First-principles data

Calculations on NbNF2 (No. 14) with r2SCAN+rVV10 yield an exfoliation energy per unit area of 17.3 meV Å⁻².
Calculations on Bi2Sb2TeSe5 (P-1) with r2SCAN+rVV10 yield an exfoliation energy per unit area of 16.4 meV Å⁻².